Simulation summary

- Ba3CdCo2O6 (C2), bands: r2scan, kelvin: 600: r²SCAN+DMFT on the frontier bands at 600 K, paramagnetic band gap in the paramagnetic state (frontier-band DMFT) 2.3 eV, long-lived local moment along one axis from paramagnetic DMFT on the frontier bands 3 μ_B